NH₄ZrF₅·H₂O (space group P2₁/c) by r2SCAN+rVV10 => average net Bader charge per N atom -1.16 e, average net Bader charge per H atom 0.56 e, average net Bader charge per Zr atom 2.88 e, average net Bader charge per O atom -1.26 e, average net Bader charge per F atom -0.76 e
Pd3Pt2Sn2 (space group C2/m) by r²SCAN => bare Drude plasma energy 5.91 eV, lowest of the three principal unscreened plasma energies 5.15 eV, plasmonic figure of merit −ε′/ε″ at 633 nm 0.38, α_s (opaque sample) 36 %, visible light transmission (VLT) through a 10 nm film 31 %, spectral width of the indefinite-permittivity range 0.00 eV